DFT results

Formula & Space group & Functional & Result \\
\hline
FrAs4O6At & P6/mmm, #191 & r²SCAN+rVV10 shifted to the HSE06 gap & ordinary-ray index of refraction at a wavelength of 589 nm 2.26; RI at 589 nm (along c) 2.07 \\
In4Bi2S9 & P2_1/m, #11 & r²SCAN shifted to the HSE06 gap with spin–orbit coupling & RI at 589 nm (along c) 3.22; refractive index at 589 nm normal to the bc plane 3.32; index of refraction along b at a wavelength of 589 nm 3.40 \\
Se2S & P2_1, #4 & r²SCAN+rVV10 shifted to the HSE06 gap & index of refraction along b at a wavelength of 589 nm 2.63; principal refractive index at 589 nm (axis close to the bc-plane normal) 3.08; refractive index n for 589 nm light polarised at 3° to the c axis 3.66 \\
Tl2CaSe2O6 & C2/m, #12 & r²SCAN+rVV10 shifted to the HSE06 gap & refractive index n for 589 nm light polarised at 13° to the c axis 2.04; index of refraction along b at a wavelength of 589 nm 2.15; refractive index at 589 nm for light polarized at 33° to a 2.17 \\
TmN3O9 & P2_1/c, #14 & r²SCAN+rVV10 shifted to the HSE06 gap & index of refraction along b at a wavelength of 589 nm 1.68; refractive index at 589 nm for light polarized at 36° to a 1.70; refractive index n for 589 nm light polarised at 39° to the c axis 1.81 \\
CsInTe2 & C2/c & r²SCAN+rVV10 shifted to the HSE06 gap & n(589 nm, E ⊥ ab) 2.56; refractive index at 589 nm for light polarized along a 2.70; index of refraction along b at a wavelength of 589 nm 2.70 \\
KBeVTe3 & P21/m & r²SCAN+rVV10 shifted to the HSE06 gap & refractive index at 589 nm for light polarized at 39° to a 2.99; index of refraction along b at a wavelength of 589 nm 3.17; refractive index n for 589 nm light polarised at 17° to the c axis 3.18 \\
FrCrSe2O8 & R-3, #148 & r²SCAN+U shifted to the HSE06 gap & ordinary-ray index of refraction at a wavelength of 589 nm 1.76; RI at 589 nm (along c) 1.74 \\
LiTeO2Br & P2_1/m, #11 & r²SCAN+rVV10 shifted to the HSE06 gap & refractive index at 589 nm for light polarized at 42° to a 2.10; index of refraction along b at a wavelength of 589 nm 2.35; refractive index n for 589 nm light polarised at 37° to the c axis 2.38 \\
RaNa2P2 & I4/mmm, #139 & r²SCAN+rVV10 shifted to the HSE06 gap & ordinary-ray index of refraction at a wavelength of 589 nm 2.78; RI at 589 nm (along c) 3.03 \\
Gd2NF3 & Ibam, #72 & r²SCAN shifted to the HSE06 gap & refractive index at 589 nm for light polarized along a 1.91; index of refraction along b at a wavelength of 589 nm 1.89; RI at 589 nm (along c) 1.96 \\
C7H7N3O2S & P-1 & r²SCAN+rVV10 shifted to the HSE06 gap & refractive index at 589 nm for light polarized at 34° to a 1.64; refractive index n for 589 nm light polarised at 48° to the c axis 2.00; refractive index for 589 nm light polarised at an angle of 29° to the b-axis 2.73 \\
NbN2F5 & Imm2, #44 & r²SCAN+rVV10 shifted to the HSE06 gap & refractive index at 589 nm for light polarized along a 1.61; index of refraction along b at a wavelength of 589 nm 1.54; RI at 589 nm (along c) 1.44 \\
PbCs2I4 & C2/m, #12 & r²SCAN+rVV10 shifted to the HSE06 gap & refractive index at 589 nm for light polarized at 6° to a 2.14; refractive index approximately perpendicular to (001) at a wavelength of 589 nm 2.18; index of refraction along b at a wavelength of 589 nm 2.22 \\
Ga3PSe3 & Pmn21 & r²SCAN shifted to the HSE06 gap & refractive index at 589 nm for light polarized along a 2.94; index of refraction along b at a wavelength of 589 nm 2.95; RI at 589 nm (along c) 2.98 \\
K2AsS3 & C2/m, #12 & r²SCAN+rVV10 shifted to the HSE06 gap & refractive index at 589 nm for light polarized along a 2.07; index of refraction along b at a wavelength of 589 nm 2.11; n(589 nm, E ⊥ ab) 2.12 \\